DFT results

DFT (PBE) gives ordered Sn0.5Si0.5O2 (Cc, monoclinic) a static permittivity of 4.5.
DFT (PBE) predicts that ordered Mg0.75Hg0.25O (Cmmm, orthorhombic) (-2.25% (100) biaxial strain, out-of-plane dimension fixed) (remark: doubtful) has a static permittivity of 19.1.